| Compound | Space group | System | Functional | Remark | Highest phonon wavenumber at q = 0 (without LO–TO splitting) [1/cm] |
|---|---|---|---|---|---|
| Ba2 Fe2 H2 O1 Se2 | I4/mmm, #139 | - | DFT (PBEsol) | without LO-TO splitting | 883 |
| WMnFeGa | F-43m | - | DFT (r2SCAN) | without LO-TO splitting | 321 |
| Li1 Sb1 Sr1 | P63/mmc, #194 | - | WC | without LO-TO splitting | 388 |
| Hg6TeS5 | P31m | - | DFT (PBEsol) | without LO-TO splitting | 277 |
| C8H4N2S2 | P21/c, #14 | at 6 GPa | rVV10 | without LO-TO splitting | 3177 |
| Co7CuNi2 | P3m1 | - | MACE-MPA-0 (machine-learned potential) | without LO-TO splitting | 268 |
| Fe5 Mn1 Ni6 | Immm, #71 | - | SevenNet-l3i5 (machine-learned potential) | without LO-TO splitting | 273 |
| ordered Zr0.5Ti0.5TaNb2Ge2 | Pmm2, #25 | - | MACE-MPA-0 (machine-learned potential) | without LO-TO splitting | 279 |